Task: estimate the hybrid DFT (HSE06) result for a (11-20) film of V3PO7 (about 8 Å thick (on the ordered crystal's own axes), with Ti for the outermost V).
Answer: electron affinity 4.88 eV

Task: estimate the HSE12s result for the (10-11) surface plane of lonsdaleite Si (10.3 Å layer with hydrogen surface passivation).
Answer: electron affinity 3.56 eV